| formula | case | theory | remark | shortest Au–As bond length, q = +1 [Å] | shortest Au–As bond length, q = -1 [Å] |
|---|---|---|---|---|---|
| α-arsenic telluride | interstitial gold atom | DD-RSH-CAM | this charge state isn't settled | 2.60 | 2.56 |